Calculated properties

[GW (G0W0 from PBE)] ordered ZnSe0.5Te0.5 (P3m1): theoretical smallest direct gap = 1.212 eV [measured: ZnSe0.5Te0.5 (alloy, F-43m): band gap = 2.3 eV]
[HSE06@PBE] Ag1 Bi1 K2 (Cmcm), +1.5% uniaxial deformation along [100], cell otherwise fixed: theoretical smallest direct gap = 1.425 eV
[GGA-PBEsol] M'-YTaO4, +1% isotropic strain within the (100) plane: hole mass (harmonic mean over directions) = 1.892 m_e, energy relative to the unstrained cell = 1.840 meV/atom, mean in-plane stress, positive in tension = 2.635 GPa
[SCAN] Ga1 In1 P1 Sb1 (Pm) (remark: doubtful: it includes the strain energy of another functional's geometry): energy of formation = -0.20 eV per atom
[GGA-PBEsol] Al1 Au6 F12 Ga1 (R-3m), at 5 gigapascals: lattice constant a = 6.316 Å, lattice constant c = 22.98 Å, density = 9.453 g/cm³, mean distance to the nearest neighbour = 2.011 Å, shortest distance from Ga to its first shell of neighbours = 1.882 Å, longest distance from Ga to its first shell of neighbours = 1.882 Å
[RPBE] Hf1 Mo1 N2 (P-3m1): volume = 11.2 Å³ per atom
[r²SCAN] tetragonal K2SnCl6 (P4/mnc), -1.5% uniaxial strain along [001] (remark: doubtful): hole mass (harmonic mean over directions) = 1.529 m_e
[GGA-PBEsol] PbRu3O8 (C2/m), -2% uniaxial strain along [001]: lattice constant a = 9.160 Å, lattice constant b = 6.466 Å, lattice constant c = 4.569 Å, density = 7.836 g/cm³, mean distance to the nearest neighbour = 1.954 Å, shortest distance from O to its first shell of neighbours = 1.904 Å
[SevenNet-l3i5 (machine-learned potential)] Pt1 Se2, two-dimensional structure: mean in-plane Young's modulus of the sheet = 44.80 N/m
[GGA-PBEsol] ordered CdTe0.75Se0.25 (R3m): energy of formation = -0.29 eV per atom
[SevenNet-0 (machine-learned potential)] ordered MnP0.5As0.5 (Pmc21), -0.75% isotropic strain within the (001) plane: energy relative to the unstrained cell = 0.690 meV/atom, mean in-plane stress, positive in tension = -1.160 GPa
[GGA-PBE] C1 Co1 Mn2 V3 (Fd-3m): net moment = 0.48 μB per atom
[DFT-LDA] Ba1 Cd4 Sb4 Sr1 (P2/m): density of states within about 0.2 eV of the Fermi level = 0.047 states/eV per atom
[DFT-LDA] C2 Ca1 In2 (P2/m): density of states within about 0.2 eV of the Fermi level = 0.291 states/eV per atom
[PET-OMat-S (machine-learned potential)] rock-salt LaS, -1% isotropic strain within the (001) plane (remark: without LO-TO splitting): top optical phonon = 264 cm⁻¹
[GFN1-xTB (tight binding)] Ti3GeO8 (P3m1), +1% biaxial strain in the (11-20) plane: volume = 21.0 Å³ per atom
[GGA-PBE] Au1 In1 O1 (Cmme), -0.75% isotropic strain within the (001) plane: energy relative to the unstrained cell = 0.280 meV/atom, mean in-plane stress, positive in tension = -0.266 GPa
[PBE0] cubic SrTiO3 (Pm-3m), started as Pm-3m: theoretical band gap = 4.00 eV [measured: band gap = 3.2 eV (298 K)]
[GGA-PBE] ordered Ge0.75Si0.25 (R3m): theoretical smallest direct gap = 0.228 eV
[PBE+D3(BJ)] Al3 In1 O8 Zn2 (R-3m), +1.2% [1-100]/[0001] shear strain (remark: doubtful): hole mass (harmonic mean over directions) = 1.749 m_e
[GGA-PBEsol] Cd3 Hg3 Se1 Te5 (Cm), +2% uniaxial deformation along [100], cell otherwise fixed: energy relative to the unstrained cell = 2.437 meV/atom, uniaxial stress, positive in tension = 1.264 GPa
[GGA-PBEsol] Al2 As6 Ga5 Sb1 (R3m): energy of formation = -0.28 eV per atom
[PW91] As2 Mn1 Nb1 (P-3m1), +1% isotropic strain within the (0001) plane: net moment = 0.56 μB per atom
[rev-vdW-DF2] Cl4 Pb1 Sn1 (R-3m): hole mass (harmonic mean over directions) = 2.397 m_e, shear modulus (Hill average) = 7.70 GPa, Young's modulus (Hill average) = 20.28 GPa, elastic constant C11 = 37.97 GPa, elastic constant C12 = 17.56 GPa
[HSE06@PBE] I2 La1 Te2, two-dimensional structure, same cell size and shape as HfTe2I2: theoretical smallest direct gap = 1.055 eV
[GGA-PBEsol] Ge3P4 (Fd-3m): density = 4.228 g/cm³, mean distance to the nearest neighbour = 2.402 Å, lattice constant a = 10.24 Å, mean distance from the P site to its 4 nearest neighbours = 2.448 Å
[revPBE] ordered AlSe0.5S0.5, two-dimensional structure, in-plane ε_xx = ε_yy = +1% (remark: doubtful): ionization potential = 5.92 eV
[rev-vdW-DF2] PbCdSe2 (P-6m2): density = 5.687 g/cm³, mean distance to the nearest neighbour = 2.726 Å, lattice constant a = 4.319 Å, lattice constant c = 17.26 Å, mean distance from the Cd site to its 3 nearest neighbours = 2.588 Å
[GGA-PBEsol] In1 O3 Sc1 (R3c) (remark: without LO-TO splitting): top optical phonon = 624 cm⁻¹
[GGA-PBEsol] Nb1 O4 Ru1 (Cmmm): volume = 11.0 Å³ per atom
[PET-MAD-S 1.6 (machine-learned potential)] C7 Si5 (C2) (remark: without LO-TO splitting): top optical phonon = 996 cm⁻¹
[TPSS] Ga1 Hg1 S1 Se1 (R3m): theoretical band gap = 0.00 eV